r²SCAN+U predicts that InGa$_2$NpI$_6$ (#146) has an energy separation between the spin-up and spin-down valence band maxima of 0.11 eV and an opposite-spin conduction band edge above the CBM of 0.60 eV.
r²SCAN+U predicts that Fe$_3$O$_2$F$_4$ (#1) has an energy separation between the spin-up and spin-down valence band maxima of 1.11 eV and an opposite-spin conduction band edge above the CBM of 0.36 eV.